Computed values

crystal & theory & remark & minimum activation energy over directions, referenced to bulk diffusion [eV] & Q$_{gb}$,min − Q$_{bulk}$ + E$_{seg}$ [eV] \\
\hline
Re diffusion within the Σ5 symmetric tilt grain boundary with (310) boundary plane and [001] tilt axis in fcc Rh & r2SCAN meta-GGA & this method missed its lab check; not relaxed in its magnetic state & -2.85 & -3.05 \\